DFT results

formula  system  functional  remark  mole fraction at T(P_vap = 1 Torr)
gaseous Rh2(C11H19N2)4 in the saturated vapor over solid Rh2(C11H19N2)4 (C11H19N2 has SMILES CC(C)(C)c1cc(C(C)(C)C)[n-]n1)  molecular crystal in the C2/c structure, primitive cell of 2 formula units  PBE0-D4//rev-vdW-DF2  the same calculation in rev-vdW-DF2 missed its lab check on differences between like compounds; melting and decomposition are ignored; this method overstates metal-organics' vapor pressures, on average over tenfold  1
gaseous Al2(C7H10F6NO2)2(Me)4 in the saturated vapor over solid Al2(C7H10F6NO2)2(Me)4 (C7H10F6NO2 has SMILES COCCNCC([O-])(C(F)(F)F)C(F)(F)F)  molecular solid, P21/c, 2 f.u. per primitive cell, assumed isostructural with the indium analogue  rev-vdW-DF2  this method missed its lab check on differences between like compounds; melting and decomposition are ignored; this method overstates metal-organics' vapor pressures, on average over tenfold; this functional's sublimation energies depend on the pseudopotentials  3.2e-09
gaseous Ga2(NEt2)2(tBu)2Cl2 in the saturated vapor over solid Ga2(NEt2)2(tBu)2Cl2  molecular crystal, space group P-1, Z = 1 in the primitive cell  PBE0-D4//rev-vdW-DF2  the same calculation in rev-vdW-DF2 missed its lab check on differences between like compounds; melting and decomposition are ignored; this method overstates metal-organics' vapor pressures, on average over tenfold; a very soft mode may overstate the entropy and pressure  1
gaseous AlC6H16NO in the saturated vapor over solid Al2(dmae)2(Me)4  molecular crystal, space group Pccn, 4 formula units per primitive cell, hypothetical packing copied from the In analogue  PBE0-D4//rev-vdW-DF2  the same calculation in rev-vdW-DF2 missed its lab check on differences between like compounds; melting and decomposition are ignored; this method overstates metal-organics' vapor pressures, on average over tenfold  0.00010
gaseous In2(C2H6NO)2(Me)4 in the saturated vapor over solid In2(C2H6NO)2(Me)4 (C2H6NO has SMILES CN(C)[O-])  molecular crystal, space group P21/c, 2 formula units per primitive cell, hypothetical packing copied from the Ga analogue  PBE0-D4//rev-vdW-DF2  the same calculation in rev-vdW-DF2 missed its lab check on differences between like compounds; melting and decomposition are ignored; this method overstates metal-organics' vapor pressures, on average over tenfold; the real compound may be bridged, and far less volatile  1
gaseous GaI3 in the saturated vapor over solid Ga2I6  molecular crystal in the P21/c structure, primitive cell of 2 formula units  PBE0-D4//rev-vdW-DF2  the same calculation in rev-vdW-DF2 missed its lab check on differences between like compounds; melting and decomposition are ignored  0.98
gaseous SnCl2 in the saturated vapor over solid SnCl2  chain structure, space group Pnma, 4 formula units per primitive cell  PBE0-D4//rev-vdW-DF2  the same calculation in rev-vdW-DF2 missed its lab check on differences between like compounds; melting and decomposition are ignored; the crystal's vibrations may need more k-points  0.91
gaseous MoCl5 in the saturated vapor over solid Mo2Cl10  molecular crystal, space group P-1, Z = 1 in the primitive cell  r²SCAN-D4//rev-vdW-DF2  the same calculation in rev-vdW-DF2 missed its lab check on differences between like compounds; melting and decomposition are ignored; the crystal has an imaginary mode; the crystal's vibrations may need more k-points; the crystal's electronic state is unsure  1
gaseous Ga2(mmp)2Cl4 in the saturated vapor over solid Ga2(mmp)2Cl4  molecular crystal in the P21/c structure, primitive cell of 2 formula units  PBE0-D4//rev-vdW-DF2  the same calculation in rev-vdW-DF2 missed its lab check on differences between like compounds; melting and decomposition are ignored; this method overstates metal-organics' vapor pressures, on average over tenfold  1
gaseous Hf2I8 in the saturated vapor over solid HfI4  chain structure, C2/c, Z = 4 (primitive cell)  r²SCAN+rVV10//rev-vdW-DF2  the same calculation in rev-vdW-DF2 missed its lab check on differences between like compounds; melting and decomposition are ignored; the crystal's vibrations may need more k-points  1.8e-08